DFT results

With LDA, we obtain for HfTaPt4 (#65) (remark: doubtful: it includes the strain energy of another functional's geometry) a mixing energy relative to HfPt2 and TaPt2 in the I4/mmm structure of -18.28 meV per atom.